Calculated properties

SiClF* on Si-terminated t-WSi₂(112)
functional: rev-vdW-DF2
remark: this method missed its lab check
formation energy relative to HF(g), SiH₄(g), HCl(g) and H₂(g): -2.66 eV